Simulation summary

The (100) face of MgZr3N4 (I4/mmm) was studied in DFT (r2SCAN), where its DFT-r2SCAN adsorption energy of atomic fluorine equals -2.236 eV.
The (100) face of Zr3TiO (Pm-3m) was studied in DFT (r2SCAN), where its DFT-r2SCAN adsorption energy of atomic fluorine equals -2.845 eV.
Within DFT (r2SCAN), the (0001) face of ZrNb2Fe9 (R-3m) is found to have a DFT-r2SCAN adsorption energy of atomic fluorine of -2.055 eV.
Within DFT (r2SCAN), the (310) face of Ni2Ru (C2/m) is found to have a DFT-r2SCAN adsorption energy of atomic fluorine of -0.496 eV.
Zr2TiN (Immm) was studied in DFT (r2SCAN) (remark: −3.09 eV on another face), where its DFT-r2SCAN adsorption energy of atomic fluorine equals -2.742 eV.
The (10-13) face of ZrAgIn (P-6m2) was studied in DFT (r2SCAN), where its DFT-r2SCAN adsorption energy of atomic fluorine equals -2.512 eV.
Within DFT (r2SCAN), the (10-10) face of Hf3Ti2Ge3 (P63/mcm) (slab: large) is found to have a DFT-r2SCAN adsorption energy of atomic fluorine of -2.611 eV.
The (10-14) face of PrZrN2 (R-3m) was studied in DFT (r2SCAN), where its DFT-r2SCAN adsorption energy of atomic fluorine equals -2.613 eV.
Within DFT (r2SCAN), the (10-10) face of Nb3GaC2 (P63/mmc) is found to have a DFT-r2SCAN adsorption energy of atomic fluorine of -1.822 eV.
The (0001) face of Zr6CO2 (P-31m) was studied in DFT (r2SCAN), where its DFT-r2SCAN adsorption energy of atomic fluorine equals -2.925 eV.
W2Si (Fddd) was studied in DFT (r2SCAN), where its DFT-r2SCAN adsorption energy of atomic fluorine equals -1.791 eV.
Within DFT (r2SCAN), the (001) face of SrNb4O6 (P4/mmm) is found to have a DFT-r2SCAN adsorption energy of atomic fluorine of -1.496 eV.